First-principles data

formula & space group & method & remark & energy of mixing from SrCaSn2Te4 and SrCaPb2Te4 in the P2/m structure [meV/atom] \\
\hline
SrCaSnPbTe₄ & P2/m & DFT (LDA) & doubtful: it includes the strain energy of another functional's geometry & -3.009 \\